When Na5Ca2Fe3(PO4)6 [P1] is calculated with r2SCAN+U, the shortest P–O distance is 1.50 angstrom, the shortest Fe–O distance is 1.91 angstrom, the shortest Ca–O distance is 2.21 angstrom and the shortest Na–O distance is 2.26 angstrom.
We ran DFT (r2SCAN) on Ni3RuPt12 [P4/mmm] and found that its shortest Ni–Pt distance is 2.72 angstrom, its distance between nearest platinum atoms is 2.72 angstrom and its shortest Ru–Pt distance is 2.74 angstrom.
When Ba4AlSi3 [Pmm2] is calculated with DFT (r2SCAN), the distance between nearest silicon atoms is 2.53 angstrom, the shortest Al–Si distance is 2.56 angstrom, the shortest Ba–Si distance is 3.44 angstrom and the shortest Ba–Al distance is 3.50 angstrom.
We ran DFT (r2SCAN) on Y6AlS4 [Cmcm] and found that its shortest Y–S distance is 2.71 angstrom and its shortest Y–Al distance is 3.01 angstrom.
When Zr9Mo4Rh [P6_3/mmc] is calculated with DFT (r2SCAN), the shortest Zr–Rh distance is 2.66 angstrom, the distance between nearest molybdenum atoms is 2.70 angstrom and the shortest Zr–Mo distance is 2.91 angstrom.
When C12H8N4O14Pr2 [C2/c] is calculated with r2SCAN+rVV10, the shortest O–H distance is 0.98 angstrom, the shortest N–H distance is 1.03 angstrom, the shortest C–H distance is 1.08 angstrom, the shortest C–O distance is 1.25 angstrom, the shortest C–N distance is 1.32 angstrom and the shortest Pr–O distance is 2.40 angstrom.
When La2PN [P2/c] is calculated with DFT (r2SCAN), the shortest La–N distance is 2.37 angstrom and the shortest La–P distance is 2.99 angstrom.
We ran DFT (r2SCAN) on Ca2Mg6Ge3 [P-62m] and found that its shortest Mg–Ge distance is 2.63 angstrom and its shortest Ca–Mg distance is 3.37 angstrom.